DFT results

We ran DFT (r2SCAN) on Li<sub>17</sub>MnTiTa<sub>17</sub>O<sub>36</sub> in Cm (remark: the magnetic order is undecided) and found that its magnetization M is 0.07 μ_B/atom.

We ran DFT (r2SCAN) on Hf5Ru8Pt15B4 in P-6m2 (remark: the magnetic order is undecided) and found that its magnetization M is 0.00 μ_B/atom.

We ran DFT (r2SCAN) on zinc-blende beryllium sulfide in F-43m and found that its magnetization M is 0.00 μ_B/atom.

When LiBi<sub>4</sub>S<sub>7</sub> in Cm is calculated with r²SCAN+rVV10, the magnetization M is 0.00 μ_B/atom.